Formula	Functional	Remark	E_a along the proposed path (from the adsorbed reactant) [eV]
Al(CH3)3F(a) → Al(CH3)2F(a) + CH3(a) on the molybdenum (111) surface	optB88-vdW//rev-vdW-DF2	the same calculation in rev-vdW-DF2 missed its lab check; no saddle, as the path falls straight to the products	0.20